First-principles data

HfCoGe [P4/nmm, No. 129], Si-for-Ge substitution, 1 in every 8 substituted; r2SCAN meta-GGA; substitution energy E_sub -0.6 eV
Sc2Rh4Pt2B [I4/mmm, No. 139], Al-for-B substitution, 1 in every 4 substituted; PET-OMat-S (machine-learned potential); substitution energy E_sub 2.1 eV
In5Al2Sb7 [Imm2, No. 44], Si-for-Sb substitution (site 3 of 4), 1 in every 14 substituted; DFT (PBEsol); substitution energy E_sub 0.9 eV
Pt3Al [I4/mcm, No. 140], W-for-Pt substitution (site 1 of 2), 1 in every 24 substituted; HSE06 hybrid DFT; substitution energy E_sub 1.4 eV
In4Ga4SeTe7 [Pm, No. 6], Ge-for-Ga substitution (site 2 of 4), 1 in every 8 substituted; rVV10; substitution energy E_sub 1.0 eV
Zr5Si3N [P63/mcm], Sb substituting for Si, 1 in 12; DFT (PBEsol); substitution energy E_sub 0.5 eV
CuAlSeTe [I212121, No. 24], Bi-for-Se substitution, 1 in every 8 substituted; vdW-DF3-opt2 (remark: doubtful: it includes the strain energy of another functional's geometry); substitution energy E_sub 2.2 eV
MoPt2-type WPt2, Mg-for-W substitution, 1 in every 9 substituted; DFT (PBEsol); substitution energy E_sub -0.3 eV
V7Rh [Im-3m], Ru substituting for Rh, 1 in 4; DFT (PBEsol); substitution energy E_sub 0.1 eV
HfGe2 [C2/c, No. 15], Sb-for-Ge substitution (8-fold site), 1 in every 20 substituted; PET-OMat-S (machine-learned potential); substitution energy E_sub 0.6 eV
CrMnPd6 [P4/mmm, No. 123], Fe-for-Mn substitution, 1 in every 4 substituted; r²SCAN+rVV10; substitution energy E_sub 0.9 eV
Mg2CoSn [P63/mmc], In substituting for Sn, 1 in 8; r2SCAN meta-GGA; substitution energy E_sub 0.6 eV